Simulation summary

Crystal, System, Theory, Remark, net number of Cu atoms deposited per unit area per cycle at 400 °C [atoms/nm²]
"AB-type thermal ALD of Cu on Cu(111) (A = [CuI]3, B = (CH3)2NNH2)", "doses: 10 Pa for 2 s then 100 Pa for 10 s, with 5 s purges", a mean-field microkinetic model on rev-vdW-DF2 (worse than guessing on published processes), "this model missed its lab check; growth may be false or begin too cold, as the functionals may put it too far downhill; by-products leave only because the model's crowding weakens their binding; unlimited, CVD-like growth from an endless supply of gas", 3.1